r²SCAN+D4 run on silver cadmium aluminum telluride AgCdAlTe₃ (Cm), (010) surface, 6.6 Å slab finished: E_vac − E_VBM = 5.43 eV
HSE06 run on CdPb₄S₃Se₂ (I4mm), (100) surface, 4.2 Å slab finished: E_vac − E_VBM = 5.50 eV
HSE06 run on CdI2-type CoBr₂, 2D slab, 2 ML finished: E_vac − E_VBM = 7.41 eV
r²SCAN+D4 run on magnesium zinc sulfide MgZnS₂ (I4̄2d), (110) surface, 5.9 Å slab finished: E_vac − E_VBM = 6.31 eV